{"compound": "Mg3ZnSn2O8", "space_group": "Imm2", "system": "neutral Sn interstitial, 28-atom cell", "method": "HSE06", "calculated widest band gap in the vicinity of the Fermi level [eV]": 1.720, "calculated energy gap between occupied and unoccupied states [eV]": 1.720}